Simulation summary

Formula	System	Method	Remark	Result
reaction Pt(CO)3(PH3)(g) + e⁻ → Pt(CO)3(g) + PH3⁺(g) + 2e⁻	-	r2SCAN-D4//ωB97X-D3(BJ)	not checked against measurements	thermochemical threshold Eth(0 K) 10.42 eV
amorphous InGaZnO4 of low density (5.53 g/cm³)	In atom (bonded to 5 O; 3.54 Å from the defect) at an O vacancy holding one H (charge -1; as H on metal; the missing O was bonded to 1 In and 2 Ga; nearest metals Ga at 1.6 Å, In at 2.1 Å, Ga at 2.5 Å, Zn at 3.4 Å and In at 3.5 Å)	HSE06 on r2SCAN geometries	such values missed their lab check, which had only other elements; a learned potential made the glass; metals trap two of the electrons, and in HSE06 such forms are almost never as stable as charge +1; includes a lasting rearrangement of the glass	C_Q(¹¹⁵In) -149 MHz